DFT results

crystal & space group & case & functional & remark & isotropic ²⁹Si hyperfine coupling a [MHz] & axial ²⁹Si hyperfine coupling b (A∥ = a + 2b) [MHz] \\
\hline
β-silicon nitride & P63/m & Mg replacing Si next to a N-site vacancy, charge 0, spin 1/2, on the N site with 3 Si at a mean 1.73 Å, about Cs symmetry, nucleus: Si with 3 N at 1.69 Å, 3.42 Å from the atom with the most spin & r2SCAN on HSE06 geometries & this charge is never the stable one; the isotropic part lacks core polarization & -150 & -19.1 \\